DFT results

crystal  symmetry  system  theory  remark  smallest-magnitude principal component of A(²⁷Al) [MHz]  ²⁷Al principal hyperfine constant Aii (middle in magnitude) [MHz]  largest-magnitude principal value of the ²⁷Al hyperfine tensor [MHz]
alpha-Al₂O₃  R-3c  hafnium–carbon complex (Hf_Al–C_O), charge 0, spin 1/2, about C1 symmetry, nucleus: Al with 5 O at 1.87 to 2.06 Å and 1 C at 1.91 Å, 1.91 Å from the atom with the most spin  hybrid DFT (HSE06)  the isotropic part lacks core polarization  -35.4  -36.1  -37.2
wurtzite AlN  P6₃mc  vacancy–calcium complex (V_N–Ca_Al), charge -1, spin 1/2, about C1 symmetry, nucleus: Al with 3 N at 1.88 to 1.92 Å, with the most spin  hybrid DFT (HSE06)  the isotropic part lacks core polarization  351  352  431